First-principles data

Task: estimate the r²SCAN result for Ba2Pb (Pnma).
Answer: mean Bader basin volume (Ba) 35.2 Å³ and mean Bader basin volume (Pb) 65.5 Å³

Task: estimate the r2SCAN+U result for Li2CeLuF8 (I-4).
Answer: mean Bader basin volume (Li) 3.1 Å³, mean Bader basin volume (Ce) 16.6 Å³, mean Bader basin volume (Lu) 11.2 Å³ and mean Bader basin volume (F) 14.4 Å³